Simulation summary

Within PBEsol ΔSCF on r2SCAN+rVV10 geometries, a Zr atom (in C9H24N3Zr; bonded to 3 N, and to N of the surface) of the adsorbed product of the step Zr(NEtMe)4 → Zr(NEtMe)3* + NEtMe* on clean TiN(100) (adsorbate coverage of 0.86 per nm²) (remark: not checked against measurements; the product may have lower forms; less sure for a transition metal in a compound) is found to have a core-level Zr 3d5/2 binding-energy shift (relative to Zr bonded to 4 N in gaseous Zr(NEtMe)4, after adding the adsorbate-free surface's work function) of -1.99 eV.
Within r2SCAN ΔSCF on r2SCAN+rVV10 geometries, a Zr atom (in C9H24N3O3Zr; bonded to 3 N, and to 2 O of the surface) of the adsorbed product of the step O-Zr(NEtMe)3* + O3 → O-Zr(NEtMe)2(NMeCHMe-OOOH)* (earlier: Zr(NEtMe)4 binds at O-H and loses NEtMe as HNEtMe) on α-cristobalite SiO2(101) with 4.9 single silanols per nm² (coverage 0.61 per nm²) (remark: not checked against measurements; the product may have lower forms; less sure for a transition metal in a compound) is found to have a core-level Zr 3d5/2 binding-energy shift (relative to Zr bonded to 4 N in gaseous Zr(NEtMe)4) of 0.84 eV, an initial-state part of the Zr 3d5/2 shift (relative to Zr bonded to 4 N in gaseous Zr(NEtMe)4) of 1.25 eV and a final-state (screening) part of the Zr 3d5/2 shift (relative to Zr bonded to 4 N in gaseous Zr(NEtMe)4) of -0.41 eV.
A Zr atom (in C9H17N2Zr; bonded to 2 N and 5 C, and to 2 O of the surface) of the adsorbed product of the step O-H* + ZrCp(NMe2)3 → O-Zr(C5H5)(NMe2)2* + HNMe2 on hydroxylated w-ZnO(0001) with a bridging OH coverage of 5.6 nm⁻² (adsorbate coverage of 0.92 per nm²) was studied in HSE06 ΔSCF on r2SCAN+rVV10 geometries (remark: not checked against measurements; the slab has an unscreened polarization field; the product may have lower forms; less sure for a transition metal in a compound), where its ΔE_B Zr 3d5/2 relative to ZrCp(NMe2)3 in the gas phase, Zr with 3 N and 5 C neighbours equals -1.62 eV.
Within PBEsol ΔSCF on r2SCAN+rVV10 geometries, a Zr atom (bonded to 4 N, and to 2 O of the surface) of intact adsorbed Zr(NEtMe)4 on hydroxyl-covered monoclinic ZrO2(-111) with a bridging OH density of 4.5 × 10¹⁴ cm⁻² (adsorbate coverage of 0.75 per nm²) (remark: its lab check passed, but had no case like this; a bond of the surface opens; less sure for a transition metal in a compound) is found to have a Zr 3d5/2 binding energy shift relative to the substrate peak of -0.39 eV.